Formula	Space group	Case	Method	Result	observed
CrCaF5	Immm, orthorhombic	-	r2SCAN	E_f -3.6 eV/atom	-
HgF	I4/mmm, tetragonal	at 0.5 GPa	HSE06+D3	lattice parameter along the a axis 3.714 Å; D_calc 9.646 g/cc; volume change -1.665 %	HgF (D3_1 type, I4/mmm) at ambient pressure: a = 3.67, c = 10.9 Å; HgF (I4/mmm) at ambient pressure: density 8.73 g/cm³ (288 K)
VMnFeAl	F-43m	-	PBEsol	average volume per atom 11 Å3/atom	-
HgZn3Pt4Zr8	Immm, orthorhombic	-	r2SCAN	density of states N(E) averaged over approximately E_F ± 0.4 eV 0.881 states/eV per atom	-
Rb2AgAuH6	I4/mmm	-	PET-MAD-S 1.6 (machine-learned potential)	E_f -0.1 eV/atom	-
Au5Mn	Pmmn, orthorhombic	spins ferromagnetic	r²SCAN-L	calculated bandgap 0.0 eV	-
CrB-type MoB	-	+0.5% biaxial strain in the (100) plane	rSCAN	density of states N(E) averaged over approximately E_F ± 0.2 eV 0.435 states/eV per atom; average Fermi velocity 5.892 10⁵ m/s	-
ZnSc6Se2	P-62m, hexagonal	-	OFR2	calculated bandgap 0.0 eV	-
PtAgTlF6	P312, trigonal	-	PBEsol	E_f -1.4 eV/atom	-
YSb2	P4/nmm, tetragonal	-	MACE-MPA-0 (machine-learned potential)	average volume per atom 28 Å3/atom	-
FeTl2BiO6	P1, triclinic	spins up-up-down	HISS	calculated bandgap 2.1 eV	-
Al2Ir3Ta	P4/mmm, tetragonal	-	TASK	density of states N(E) averaged over approximately E_F ± 0.2 eV 0.240 states/eV per atom	-
InZn2Y2	P4/mbm, tetragonal	-	PET-OMAD-S (machine-learned potential)	E_f -0.5 eV/atom	-
SbH4Br	P4/nmm, tetragonal	-	HSE06+D3	calculated min. direct gap 4.533 eV; directionally averaged hole effective mass (harmonic mean) 1.035 mₑ	-
SrZrN2	I-42d	at 1.5 GPa	r2SCAN	average volume per atom 18 Å3/atom	-
C7BrF4N	Pna21	at 4 GPa	HSE06+D3	calculated bandgap 4.0 eV	-